First-principles data

GFN1-xTB (tight binding) gives GaAl4P5 (I-4) a Voigt–Reuss–Hill shear modulus of 36.20 GPa, a Hill-averaged Young's modulus of 91.39 GPa, an elastic stiffness coefficient c11 of 105.5 GPa, an elastic stiffness coefficient c12 of 39.91 GPa, an elastic stiffness coefficient c13 of 47.08 GPa and an elastic stiffness coefficient c33 of 97.22 GPa.